Computed values

[r²SCAN] tetragonal AuNiY2C (space group P4/mmm, #123), on the lattice of Y2NiCuC: average nearest-neighbor distance = 2.323 angstrom, average Au-site bond length (8 nearest neighbors) = 3.061 angstrom
[r²SCAN] α-titanium (space group P63/mmc, #194), +2.4% biaxial strain in the (10-10) plane, other dimensions held: average nearest-neighbor distance = 2.923 angstrom, shortest Ti nearest-neighbour distance = 2.923 angstrom, longest Ti–neighbour distance in the first coordination sphere = 3.007 angstrom
[r²SCAN] monoclinic In4NP3 (space group Cm, #8), on the lattice of In4NAs3: average nearest-neighbor distance = 2.418 angstrom, average P-site bond length (4 nearest neighbors) = 2.603 angstrom
[r²SCAN] orthorhombic WSbO4 (space group Pnc2, #30), on the lattice of WBiO4 (remark: doubtful: two programs disagree under PBEsol): average nearest-neighbor distance = 1.868 angstrom, average Sb-site bond length (6 nearest neighbors) = 2.557 angstrom
[r²SCAN] ScAl3N4 (space group Amm2), -2.4% uniaxial strain along [010], other dimensions held: average nearest-neighbor distance = 1.897 angstrom, shortest Sc nearest-neighbour distance = 2.011 angstrom, longest Sc–neighbour distance in the first coordination sphere = 2.042 angstrom
[r²SCAN] cubic Sr3GeO (space group Pm-3m, #221), on the lattice of Ca3GeO: average nearest-neighbor distance = 2.547 angstrom, average Sr-site bond length (2 nearest neighbors) = 2.352 angstrom
[r²SCAN] orthorhombic strontium metasilicate (space group P212121, #19), on the lattice of BaSiO3: average nearest-neighbor distance = 1.791 angstrom, average Sr-site bond length (7 nearest neighbors) = 2.738 angstrom
[r²SCAN] tetragonal Rh2MgB2 (space group I4/mmm, #139), on the lattice of MgCo2B2: average nearest-neighbor distance = 2.030 angstrom, average Rh-site bond length (4 nearest neighbors) = 2.090 angstrom
[r²SCAN] tetragonal Ir2YMg2 (space group I4/mmm, #139), on the lattice of Mg2YFe2: average nearest-neighbor distance = 2.673 angstrom, average distance from the Ir site to the atoms in its nearest-neighbour shell = 2.436 angstrom
[r²SCAN] tetragonal RuMoV2 (space group P4/mmm, #123), on the lattice of Nb2MoRu: average nearest-neighbor distance = 2.761 angstrom, average V-site bond length (8 nearest neighbors) = 2.761 angstrom
[r²SCAN] tetragonal V2HfN (space group P4/nmm, #129), on the lattice of HfTa2N (remark: doubtful): average nearest-neighbor distance = 2.397 angstrom, average distance from the V site to the atoms in its nearest-neighbour shell = 2.721 angstrom
[HSE06] monoclinic Li2KCsO2 (space group Cm, #8), on the lattice of CsKIn2O2: average nearest-neighbor distance = 2.220 angstrom, average Li-site bond length (3 nearest neighbors) = 1.957 angstrom
[r²SCAN] cubic lithium hexahydridoplatinate(IV) (space group Fm-3m, #225), +3.6% biaxial strain in the (001) plane, other dimensions held: average nearest-neighbor distance = 1.806 angstrom, shortest Li nearest-neighbour distance = 2.411 angstrom, longest Li–neighbour distance in the first coordination sphere = 2.451 angstrom
[r²SCAN] rhombohedral Al7P4Sb3 (space group R3m, #160), on the lattice of Ga7P4Sb3: average nearest-neighbor distance = 2.434 angstrom, average Al-site bond length (4 nearest neighbors) = 2.495 angstrom
[r²SCAN] Ta2ZrN3 (space group P63/mmc), on the lattice of Ta2NbN3: average nearest-neighbor distance = 2.202 angstrom, average Zr-site bond length (6 nearest neighbors) = 2.305 angstrom
[r²SCAN] trigonal Pb3Ge2Si (space group P3m1, #156), on the lattice of Sn3Ge2Si: average nearest-neighbor distance = 2.629 angstrom, average Pb-site bond length (4 nearest neighbors) = 2.638 angstrom
[r²SCAN] tetragonal CdNaAgSiS4 (space group I-4, #82), on the lattice of AgCuCdSiS4: average nearest-neighbor distance = 2.239 angstrom, average Na-site bond length (4 nearest neighbors) = 2.495 angstrom
[r²SCAN] tetragonal CoMnSi4 (space group P4/mmm, #123), on the lattice of MnOsSi4: average nearest-neighbor distance = 2.416 angstrom, average Co-site bond length (8 nearest neighbors) = 2.424 angstrom
[r²SCAN] tetragonal SnZn2SrSi (space group I4mm, #107), on the lattice of SrZn2GaSi: average nearest-neighbor distance = 2.646 angstrom, average Sn-site bond length (5 nearest neighbors) = 2.619 angstrom
[r2SCAN+D3(BJ)] orthorhombic GaInS3 (space group Cmc21, #36), +1.5% biaxial strain in the (010) plane, other dimensions held: average nearest-neighbor distance = 2.341 angstrom, shortest Ga nearest-neighbour distance = 2.245 angstrom, longest Ga–neighbour distance in the first coordination sphere = 2.328 angstrom
[HSE06] monoclinic Al2AgS3I (space group Cm, #8), on the lattice of AgGa2S3I: average nearest-neighbor distance = 2.337 angstrom, average Al-site bond length (4 nearest neighbors) = 2.312 angstrom
[r²SCAN] LaAuInGe2 (space group I-4m2), on the lattice of LaAuAgGe2: average nearest-neighbor distance = 2.683 angstrom, average In-site bond length (4 nearest neighbors) = 2.666 angstrom
[r²SCAN] trigonal zinc(II) sulfide (space group P3m1, #156), +1.8% shear strain between [0001] and [1-100]: average nearest-neighbor distance = 2.331 angstrom, shortest Zn nearest-neighbour distance = 2.329 angstrom, longest Zn–neighbour distance in the first coordination sphere = 2.338 angstrom
[r²SCAN] delta-Al3Ni2 (space group P-3m1), -3% uniaxial strain along [11-20], other dimensions held: average nearest-neighbor distance = 2.395 angstrom, shortest Ni nearest-neighbour distance = 2.374 angstrom, longest Ni–neighbour distance in the first coordination sphere = 2.728 angstrom
[r²SCAN] trigonal ZrSiC2 (space group P3m1, #156), +2.4% biaxial strain in the (0001) plane, other dimensions held: average nearest-neighbor distance = 1.979 angstrom, shortest Si nearest-neighbour distance = 1.864 angstrom, longest Si–neighbour distance in the first coordination sphere = 2.064 angstrom
[HSE06] trigonal VInCaF6 (space group P312, #149), -2.25% uniaxial strain along [0001], other dimensions held: average nearest-neighbor distance = 2.075 angstrom, shortest Ca nearest-neighbour distance = 2.265 angstrom, longest Ca–neighbour distance in the first coordination sphere = 2.265 angstrom
[r²SCAN] wolframite indium tantalate, +6.75% shear strain between [100] and [010]: average nearest-neighbor distance = 1.952 angstrom, shortest In nearest-neighbour distance = 2.091 angstrom, longest In–neighbour distance in the first coordination sphere = 2.343 angstrom
[r²SCAN] Mg2Sc6C (space group Fm-3m), on the lattice of Mg2Sc6O: average nearest-neighbor distance = 2.455 angstrom, average C-site bond length (6 nearest neighbors) = 2.236 angstrom
[r²SCAN] cubic InAgIrZr (space group F-43m, #216), on the lattice of ZrIrCuIn: average nearest-neighbor distance = 2.802 angstrom, average Ag-site bond length (8 nearest neighbors) = 2.802 angstrom
[HSE06] rhombohedral MoLi2NaF6 (space group R-3, #148), +3% uniaxial strain along [0001], other dimensions held: average nearest-neighbor distance = 1.935 angstrom, shortest F nearest-neighbour distance = 1.871 angstrom
[r²SCAN] tetragonal PdLaGe2Si (space group I4mm, #107), +2% biaxial strain in the (100) plane, other dimensions held: average nearest-neighbor distance = 2.634 angstrom, shortest Ge nearest-neighbour distance = 2.531 angstrom, longest Ge–neighbour distance in the first coordination sphere = 2.669 angstrom
[HSE06] tetragonal lithium peroxide (space group P42/mnm, #136), +1.6% uniaxial strain along [100], other dimensions held: average nearest-neighbor distance = 1.698 angstrom, shortest Li nearest-neighbour distance = 1.915 angstrom, longest Li–neighbour distance in the first coordination sphere = 1.928 angstrom